Calculated properties

Within r2SCAN, AuZr (space group #129) is found to have a zirconium 4d occupation number per atom of 3.1, an occupied Zr 4d band centre relative to EF of -1.92 eV, a gold 5d occupation number per atom of 9.6 and an occupied Au 5d band centre relative to EF of -5.15 eV.

Mn(H2PO4)2·2H2O (space group #14) was studied in r2SCAN+U+rVV10, where its manganese 3d occupation number per atom equals 5.2, its manganese 3d band centre (filled states only, valence band top at zero) equals -1.74 eV, its hydrogen 1s occupation number per atom equals 0.4, its hydrogen 1s band centre (filled states only, valence band top at zero) equals -8.38 eV, its phosphorus 3p occupation number per atom equals 1.1 and its phosphorus 3p band centre (filled states only, valence band top at zero) equals -6.61 eV.

Within r2SCAN, KRbTeF6 (space group #143) is found to have a tellurium 5p occupation number per atom of 1.5, a tellurium 5p band centre (filled states only, valence band top at zero) of -5.35 eV, a fluorine 2p occupation number per atom of 5.7 and a fluorine 2p band centre (filled states only, valence band top at zero) of -3.13 eV.

ZrY5As6 (space group #12) was studied in r2SCAN, where its yttrium 4d occupation number per atom equals 2.0, its zirconium 4d occupation number per atom equals 2.8, its arsenic 4s occupation number per atom equals 1.5, its occupied As 4s band centre relative to EF equals -11.02 eV, its arsenic 4p occupation number per atom equals 3.9 and its occupied As 4p band centre relative to EF equals -2.96 eV.

La4FeRu3As4O4 (space group P-4m2) was studied in r2SCAN, where its oxygen 2p occupation number per atom equals 4.7 and its occupied O 2p band centre relative to EF equals -4.07 eV.

Zn3Ir2La (space group #191) was studied in r2SCAN, where its lanthanum 5d occupation number per atom equals 2.3, its occupied La 5d band centre relative to EF equals -3.19 eV, its lanthanum 4f occupation number per atom equals 0.2, its occupied La 4f band centre relative to EF equals -2.11 eV, its iridium 5d occupation number per atom equals 8.4 and its occupied Ir 5d band centre relative to EF equals -2.60 eV.

Within r2SCAN, Pt5MgSb (space group #123) is found to have a platinum 5d occupation number per atom of 9.1, an occupied Pt 5d band centre relative to EF of -3.15 eV, an antimony 5s occupation number per atom of 1.6, an occupied Sb 5s band centre relative to EF of -10.42 eV, an antimony 5p occupation number per atom of 3.3 and an occupied Sb 5p band centre relative to EF of -4.57 eV.

Within r2SCAN+rVV10, In5CuSe8 (space group #111) is found to have a copper 3d occupation number per atom of 9.8, a copper 3d band centre (filled states only, valence band top at zero) of -1.21 eV, an indium 5s occupation number per atom of 1.0, an indium 5s band centre (filled states only, valence band top at zero) of -6.47 eV, an indium 5p occupation number per atom of 1.6 and a selenium 4p occupation number per atom of 4.5.

Within r2SCAN+U, Mn2Li2OF6 (space group #2) is found to have a manganese 3d occupation number per atom of 4.8, a manganese 3d band centre (filled states only, valence band top at zero) of -3.43 eV, an oxygen 2p occupation number per atom of 5.0, an oxygen 2p band centre (filled states only, valence band top at zero) of -3.18 eV, a fluorine 2p occupation number per atom of 5.7 and a fluorine 2p band centre (filled states only, valence band top at zero) of -3.70 eV.

Within r2SCAN+rVV10, BaAu2SbAs (space group P21/m) is found to have an antimony 5p occupation number per atom of 4.0, an occupied Sb 5p band centre relative to EF of -3.15 eV, an arsenic 4s occupation number per atom of 1.9, an occupied As 4s band centre relative to EF of -10.97 eV, an arsenic 4p occupation number per atom of 3.9 and an occupied As 4p band centre relative to EF of -3.42 eV.

Within r2SCAN+rVV10, C30H24Cl6N4O8Zn2 (space group P-1) is found to have a nitrogen 2p occupation number per atom of 3.2, a nitrogen 2p band centre (filled states only, valence band top at zero) of -5.14 eV, a hydrogen 1s occupation number per atom of 0.7, a hydrogen 1s band centre (filled states only, valence band top at zero) of -6.31 eV, a zinc 3d occupation number per atom of 9.9 and a zinc 3d band centre (filled states only, valence band top at zero) of -4.99 eV.

Within r2SCAN, In2Zn (space group #225) is found to have a zinc 3d occupation number per atom of 9.9, an occupied Zn 3d band centre relative to EF of -7.87 eV, an indium 5s occupation number per atom of 1.3, an occupied In 5s band centre relative to EF of -5.29 eV, an indium 5p occupation number per atom of 2.2 and an occupied In 5p band centre relative to EF of -3.40 eV.

Within r2SCAN+rVV10, C18H10CuN4O4 (space group #2) is found to have a nitrogen 2p occupation number per atom of 3.4, a nitrogen 2p band centre (filled states only, valence band top at zero) of -4.43 eV, a hydrogen 1s occupation number per atom of 0.7 and a hydrogen 1s band centre (filled states only, valence band top at zero) of -6.04 eV.

Ta5SnB2 (space group I4/mcm) was studied in r2SCAN, where its tantalum 5d occupation number per atom equals 4.0, its occupied Ta 5d band centre relative to EF equals -2.41 eV, its tin 5s occupation number per atom equals 1.2, its occupied Sn 5s band centre relative to EF equals -8.85 eV, its tin 5p occupation number per atom equals 3.0 and its occupied Sn 5p band centre relative to EF equals -3.62 eV.

Within r2SCAN+U+rVV10, FeNa4I6F (space group #216) is found to have an iron 3d occupation number per atom of 6.1, an iron 3d band centre (filled states only, valence band top at zero) of -5.86 eV, an iodine 5p occupation number per atom of 5.6, an iodine 5p band centre (filled states only, valence band top at zero) of -1.29 eV, a fluorine 2p occupation number per atom of 5.8 and a fluorine 2p band centre (filled states only, valence band top at zero) of -3.79 eV.

Within r2SCAN+U, V2CaO4 (space group #20) is found to have a vanadium 3d occupation number per atom of 3.2, a vanadium 3d band centre (filled states only, valence band top at zero) of -2.49 eV, an oxygen 2p occupation number per atom of 5.1 and an oxygen 2p band centre (filled states only, valence band top at zero) of -4.28 eV.

Within r2SCAN+rVV10, Cu(C3H4O3N)2·2H2O (space group #2) is found to have a nitrogen 2p occupation number per atom of 3.2, a nitrogen 2p band centre (filled states only, valence band top at zero) of -5.70 eV, a hydrogen 1s occupation number per atom of 0.5, a hydrogen 1s band centre (filled states only, valence band top at zero) of -6.08 eV, a copper 3d occupation number per atom of 9.3 and a copper 3d band centre (filled states only, valence band top at zero) of -2.07 eV.

AlGa2Ir2NiV3 (space group #38) was studied in r2SCAN, where its vanadium 3d occupation number per atom equals 3.9, its occupied V 3d band centre relative to EF equals -2.07 eV, its nickel 3d occupation number per atom equals 8.9, its occupied Ni 3d band centre relative to EF equals -2.57 eV, its iridium 5d occupation number per atom equals 7.9 and its occupied Ir 5d band centre relative to EF equals -3.64 eV.

Y12Fe6Ge (space group Im-3) was studied in r2SCAN, where its yttrium 4d occupation number per atom equals 2.1, its occupied Y 4d band centre relative to EF equals -1.50 eV, its iron 3d occupation number per atom equals 6.8, its occupied Fe 3d band centre relative to EF equals -2.24 eV, its germanium 4s occupation number per atom equals 1.5 and its occupied Ge 4s band centre relative to EF equals -8.28 eV.

Na2VO6P (space group #14) was studied in r2SCAN, where its vanadium 3d occupation number per atom equals 3.0, its vanadium 3d band centre (filled states only, valence band top at zero) equals -2.70 eV, its phosphorus 3p occupation number per atom equals 1.0, its phosphorus 3p band centre (filled states only, valence band top at zero) equals -4.71 eV, its oxygen 2p occupation number per atom equals 4.9 and its oxygen 2p band centre (filled states only, valence band top at zero) equals -2.15 eV.

Within r2SCAN+rVV10, YKP2Se6 (space group #19) is found to have a potassium 3p occupation number per atom of 6.0, a potassium 3p band centre (filled states only, valence band top at zero) of -13.02 eV, an yttrium 4d occupation number per atom of 1.7, a phosphorus 3p occupation number per atom of 3.0, a selenium 4p occupation number per atom of 4.5 and a selenium 4p band centre (filled states only, valence band top at zero) of -1.95 eV.

Within r2SCAN, Sc6NiSb2 (space group P-62m) is found to have a scandium 3d occupation number per atom of 1.9, an occupied Sc 3d band centre relative to EF of -1.61 eV, a nickel 3d occupation number per atom of 8.8, an occupied Ni 3d band centre relative to EF of -2.24 eV, an antimony 5s occupation number per atom of 1.6 and an occupied Sb 5s band centre relative to EF of -10.16 eV.

Within r2SCAN+U, TlFeP2O8 (space group #12) is found to have a phosphorus 3p occupation number per atom of 1.0, a phosphorus 3p band centre (filled states only, valence band top at zero) of -5.17 eV, an oxygen 2p occupation number per atom of 5.0 and an oxygen 2p band centre (filled states only, valence band top at zero) of -3.02 eV.

PdLa3Si2 (space group #62) was studied in r2SCAN, where its silicon 3p occupation number per atom equals 3.0 and its occupied Si 3p band centre relative to EF equals -1.74 eV.